First-principles data

With HSE06 hybrid DFT, we obtain for Mg3BN3 (magnesium boronitride) [P4/mmm, tetragonal] (Pmmm prior to relaxation) (remark: doubtful: it includes the strain energy of another functional's geometry) an E − E(P4/mmm) of -0.02 meV/atom.
With DFT (PBEsol), we obtain for wurtzite magnesium selenide [P63mc, hexagonal] a min. optical phonon freq. at Γ (imag. as negative) of 53.87 1/cm, a direction-averaged lattice contribution to the thermal conductivity at room temperature of 16.05 W m⁻¹ K⁻¹, a κph(300 K) perpendicular to the c axis of 15.08 W m⁻¹ K⁻¹, a c-axis lattice thermal conductivity at room temperature of 17.98 W m⁻¹ K⁻¹ and a Tr(κL)/3 at room temperature with zero isotopic mass variance of 17.11 W m⁻¹ K⁻¹.